crystal & system & method & remark & energy relative to AcB CbA stacking [meV per unit cell] & vertical separation between the closest atomic planes of neighboring layers [angstrom] \\
\hline
bilayer of BiTeBr (Te-Bi-Br from the bottom) on BiTeBr (Br-Bi-Te from the bottom) in AcB BaC stacking & atomic planes listed from the bottom, A/B/C for anions and a/b/c for cations & rev-vdW-DF2 & not checked against measurements; sensitive to the choice of valence shells & 93.04 & 3.972 \\